Computed values

formula, system, method, remark, thermochemical threshold energy at 0 K [eV]
gas-phase dissociative ionization e⁻ + Ru(EtCp)Me(CO)2 → Ru(EtCp)Me(CO)⁺ + CO + 2 e⁻, -, ωB97M-V//ωB97X-D3(BJ), not checked against measurements, 8.99
appearance of F⁺ from gaseous RuF₆ under electron impact (co-products: RuF₅ + 2 e⁻), -, ωB97M-V//ωB97X-D3(BJ), not checked against measurements, 18.97
gas-phase EI fragmentation OsF₂ + e⁻ → [OsF]⁺ + F + 2e⁻, -, PBE0-D3(BJ)//ωB97X-D3(BJ), not checked against measurements, 14.03
the gas-phase dissociative ionization e⁻ + CH2I → CH2 + I⁺ + 2 e⁻, -, CCSD(T)//ωB97X-D3(BJ), not checked against measurements, 13.00
the gas-phase dissociative electron attachment e⁻ + TiCl2(NMe2) → TiCl2 + NMe2⁻, -, CCSD(T)//ωB97X-D3(BJ), not checked against measurements, 3.20
gas-phase dissociative ionization e⁻ + InMe2(AsH3) → InMe2⁺ + AsH3 + 2 e⁻, -, B2GP-PLYP-D3(BJ)//ωB97X-D3(BJ), not checked against measurements, 6.01
the gas-phase dissociative electron attachment e⁻ + InMe(NMe3) → InMe⁻ + NMe3, -, B2GP-PLYP-D3(BJ)//ωB97X-D3(BJ), not checked against measurements, 0.42
gas-phase dissociative electron attachment e⁻ + Ni(OH)(Me-amd) → Ni(OH) + Me-amd⁻, "Me-amd: N,N'-dimethylacetamidinato", ωB97M-V//ωB97X-D3(BJ), not checked against measurements, 1.95
gas-phase dissociative ionization e⁻ + SiMe3(OPh) → SiMe3 + OPh⁺ + 2 e⁻, -, ωB97M-V//ωB97X-D3(BJ), not checked against measurements, 12.97
the gas-phase dissociative ionization e⁻ + SiF2ClI → SiFClI⁺ + F + 2 e⁻, -, ωB97M-V//ωB97X-D3(BJ), not checked against measurements, 14.37
gas-phase ion-pair formation e⁻ + SiH2(OiPr) → SiH2⁻ + OiPr⁺ (rearranged) + e⁻, -, ωB97M-V//ωB97X-D3(BJ), not checked against measurements, 8.22
gas-phase dissociative ionization e⁻ + SnCl2(NEtMe) → SnCl(NEtMe) + Cl⁺ + 2 e⁻, -, r2SCAN-D4//ωB97X-D3(BJ), not checked against measurements, 15.49